{"compound": "rhombohedral C2BiSbO6", "space_group": "R3m, No. 160", "method": "rVV10", "remark": "doubtful: the cell and its end members may not have kept one structure", "mixing enthalpy with respect to R-3m CBiO3 and R-3m CSbO3 [meV atom⁻¹]": 0.288}